Simulation summary

Task: estimate the DD-r2SCAN + one-dimensional multiphonon theory with HSE06 coupling result for the H_{i}–Sc_{Hf} pair in monoclinic hafnium dioxide (space group P2_1/c) (spin-polarized, total moment 1 μB at charge state -1 and 0 μB at charge state -2) (remark: one charge is never the lowest (negative U); the pair isn't bound at some charges; one vibration describes it poorly; the carrier changes its orbital on the way; from an extrapolated curve; such values missed their lab check badly, and real capture can be far faster).
Answer: σn (direct multiphonon, 300 K, q = -1) 3.2e-16 cm²

Task: estimate the r2SCAN + one-dimensional multiphonon theory with HSE06 coupling result for a vacancy of In next to a vacancy of O in InGaZnO4 (space group P2/m) (with its cations ordered, on the In site with 6 O neighbours at a mean 2.19 Å and the O site with 3 In + 1 Zn neighbours at a mean 2.12 Å, net spin 1 μB at charge +2 and 2 μB at charge +1, in a metastable form at charge +1) (remark: one charge is never the lowest (negative U); a lower electronic state was found; one charge would lose its carrier to a band; such values missed their lab check badly, and real capture can be far faster).
Answer: σp (direct multiphonon, 300 K, q = +1) 4.1e-24 cm²

Q: What does HISS + one-dimensional multiphonon theory with HSE06 coupling give for F on C's site next to a vacancy of Si in 4H-SiC (space group P63mc) (on the hexagonal site of C and the quasi-cubic site of Si, net spin 1 μB at charge 0 and 0 μB at charge -1) (remark: such values missed their lab check badly, and real capture can be far faster)?
A: The σn (direct multiphonon, 300 K, q = 0) is 2.8e-19 cm².

Task: estimate the HSE06 + one-dimensional multiphonon theory result for the point defect Ni_{Si} in diamond cubic silicon (space group Fd-3m) (spin-polarized, total moment 1 μB at charge state -1 and 2 μB at charge state -2) (remark: the spin is unsure; the carrier changes its orbital on the way; such values missed their lab check badly, and real capture can be far faster).
Answer: σn (direct multiphonon, 300 K, q = -1) 2.8e-17 cm², σn (direct multiphonon, 150 K, q = -1) 1.5e-17 cm², σn (direct multiphonon, 450 K, q = -1) 3.5e-17 cm², Cn (300 K, direct multiphonon capture, defect charge q = -1 before capture) 5.9e-10 cm³/s and thermal activation energy of σn near 300 K, electron capture at q = -1 0.02 eV

Task: estimate the HSE06 + one-dimensional multiphonon theory result for the point defect V_{N} in β-silicon nitride (N site in a shell of 3 Si, mean radius 1.74 Å, charge states 0 and -1 with net moments of 1 μB and 0 μB respectively, the 0 state being metastable) (remark: from an extrapolated curve; other routes probably dominate; such values missed their lab check badly, and real capture can be far faster).
Answer: σn (direct multiphonon, 300 K, q = 0) 2.2e-23 cm², σn (direct multiphonon, 150 K, q = 0) 9.3e-24 cm², σn (direct multiphonon, 450 K, q = 0) 8.4e-23 cm², Cn (300 K, direct multiphonon capture, defect charge q = 0 before capture) 3e-16 cm³/s and thermal activation energy of σn near 300 K, electron capture at q = 0 0.06 eV